Simulation summary

crystal; space group; system; functional; result
Al1 I5 Nb1 Se2; C2/m, no. 12; Hᵢ; the study of a defect (r2SCAN+rVV10, against HSE06's band edges); defect's formation energy in mid-gap, under the growth that favours it 0.95 eV
Tm2YSiO5N; Cc; interstitial Cu; the study of a defect (r2SCAN, against HSE06's band edges); "defect's formation energy in mid-gap, under the growth that favours it 3.25 eV; mid-gap cost of interstitial Cu from its element 3.25 eV"
MgZn3Te4; I-42m; interstitial H; the study of a defect (r2SCAN+rVV10, against HSE06's band edges); defect's formation energy in mid-gap, under the growth that favours it 1.93 eV
Be4 Cd1 Te5; I4̄, no. 82; Hᵢ; the study of a defect (r2SCAN+rVV10, against HSE06's band edges); defect's formation energy in mid-gap, under the growth that favours it 1.72 eV
β-SnS; Cmcm, no. 63; Hᵢ; the study of a defect (r2SCAN+rVV10, against HSE06's band edges); defect's formation energy in mid-gap, under the growth that favours it 1.49 eV
sulvanite-type Cu₃TaSe₄; -; As(Se); the study of a defect (r2SCAN, against HSE06's band edges); defect's formation energy in mid-gap, under the growth that favours it 0.63 eV
Al2 S5 Sr2; P4₁2₁2, no. 92; Fe(Al); the study of a defect (r2SCAN, against HSE06's band edges); defect's formation energy in mid-gap, under the growth that favours it 0.18 eV
P2 Se6 Sr2; P2₁/c, no. 14; Si(P); the study of a defect (r2SCAN, against HSE06's band edges, with one trapped carrier's self-interaction removed); defect's formation energy in mid-gap, under the growth that favours it -0.16 eV